HSE06 predicts that ICl (space group P2_1/c, monoclinic) has a calculated band gap of 2.69 eV. r²SCAN predicts that Mg3In4Al (space group I4/mmm) has a shear modulus of 15.0 GPa, a Young's modulus of 40.8 GPa, a Poisson ratio of 0.36, a density of 5.21 g/cm³, a hydrostatic bulk modulus of 48.7 GPa and a universal anisotropy index of 0.27.